Calculated properties

1. amorphous InGaZnO4, Zn atom (neighbours O at 1.95, 1.98, 2.07 and 2.11 Å; H at 1.69 Å; nearest metal Zn at 2.72 Å; 1.69 Å from the defect) at interstitial H (charge 0; as H on metal; nearest metals Zn at 1.7 Å, Ga at 2.2 Å, Zn at 2.8 Å, Ga at 2.8 Å and Ga at 3.0 Å): HSE06 on r2SCAN geometries (remark: a learned potential made the glass; this form is never the stable one in HSE06) s-like net spin within the atom's PAW radius -0.013 electrons, p component of the local spin magnetization in the PAW sphere 0.018 electrons, d-orbital spin population in the atom's PAW sphere 0.066 electrons